Q: What does PBEsol give for Ti2N2O (Cmc21, no. 36) (-4.5% uniaxial strain along [100])?
A: The theoretical smallest direct gap is 2.065 eV.